## Ca<sub>2</sub>BiTaO<sub>6</sub> (calcium bismuth tantalum oxide) (space group C2/m)
DFT-PBEsol results
effective mass of electrons: 0.48 m₀